DFT-r2SCAN predicts that a (001)-oriented intermetallic Ta₁₁Ru₆Hg₂ surface (I4/mmm, tetragonal) (remark: on (001), next to Hg and Ru, at a higher saddle than the lowest, with the bond at 1.45 Å) has an ETS(O₂ dissociation, r²SCAN) of 0.13 eV.